formula & symmetry & case & theory & remark & result \\
\hline
Hf₄Co₂NiIr & Pmm2, orthorhombic & - & r2SCAN & - & mass density 13.87 g/cm^3; mean nearest-neighbor separation 2.626 Å; lattice parameter a 3.155 Å; length of lattice vector b 4.221 Å; lattice parameter c 19.48 Å; avg. NN distance at the Ir site (9 neighbors) 2.734 Å \\
In₂B₄PSb₅ & P3m1, trigonal & - & vdW-DF-cx & - & DOS near EF (about ±0.4 eV) 0.308 states/eV per atom \\
Ga3B5N6Sb2 & Pm & on the lattice of Al3B5N6Sb2 & LDA & doubtful: a control may not isolate what it is meant to, or may not be quite as described & DOS near EF (about ±0.4 eV) 0.131 states/eV per atom \\
SrNb₂O₆ & P3̄1m, trigonal & (0001) in-plane biaxial strain of -2.4% & HSE06 & doubtful: two programs disagree under PBEsol & strain energy per atom 17.52 meV per atom \\
Hg₃ZnS₂Te₂ & P3m1, trigonal & (0001) in-plane biaxial strain of +1.2% & PBEsol & - & atomic volume 28.7 Å3/atom \\
SrGeF₆ & R3̄m, rhombohedral & - & r2SCAN & - & ΔHf -3.34 eV atom⁻¹ \\
Co₃CuInBi & P3m1, trigonal & - & PBEsol+DMFT & - & maximum PM-phase persistent d-shell moment 0.420 μB; max. d-shell μ_inst 1.415 μB; quasiparticle mass enhancement factor m*/mb 1.764 \\
Ti₃VTe₆ & R3̄, rhombohedral & - & PBEsol & - & net magnetization 0.18 μ_B/atom \\